DFT results

Calculations on the recoil ejection of H2O from the surface of rearranged amorphous Al2O3 with OH (1.11 nm² cell, 0 K, one simulation of a 1.923 eV kick along the outward normal to the whole H2O unit, which is anchored by 1 O-Al bond and whose O sits 1.98 Å below the top atom) with r2SCAN molecular dynamics (remark: may be off, as the trajectory didn't conserve energy well; a learned potential made the glass) yield a maximum restoring force on H2O of 2.16 eV/Å, a H2O rise at max. force of 0.55 Å, an ejection angle from the surface normal as the H2O clears the surface of 30 °, a lateral center-of-mass kinetic energy of H2O upon detachment from the surface of 0.04 eV, a kinetic energy of the H2O group about its centre of mass as it comes free of 0.00 eV and a slab KE as the H2O fragment clears the surface of 0.45 eV.